DFT results

1. Pt2TiSc [P4/mmm, No. 123], using the ScTiNi2 cell parameters: HSE06 density of electronic states g(E) within roughly 0.2 eV on either side of the Fermi level 0.696 states/eV per atom, Fermi-surface average of v_F 5.747 10⁵ m/s
2. CaPbHf2O6 [Imm2]: HSE06 atomic volume 13.4 Å³/atom
3. GaYSc2N4 [R3m, No. 160]: PET-OMat-S (machine-learned potential) min. optical phonon freq. at Γ (imag. as negative) 72.64 cm^-1
4. VZr2N [Immm, No. 71]: HSE06 theoretical bandgap energy 0.00 eV
5. Bi2Au3KRb2 [R-3m, No. 166], 1 GPa: r2SCAN (remark: without LO-TO splitting) maximum zone-center phonon frequency (no LO-TO splitting) 160 cm^-1
6. InGaB2P3Sb [Cm], on the lattice of InGaB2As3Sb: MACE-MPA-0 (machine-learned potential) (remark: without LO-TO splitting) maximum zone-center phonon frequency (no LO-TO splitting) 449 cm^-1
7. Al5CoLa [P4/mmm, No. 123]: HSE06 min. optical phonon freq. at Γ (imag. as negative) 135.0 cm^-1
8. GaY4PS2 [P2/m, No. 10]: r²SCAN-L formation enthalpy -1.72 eV/atom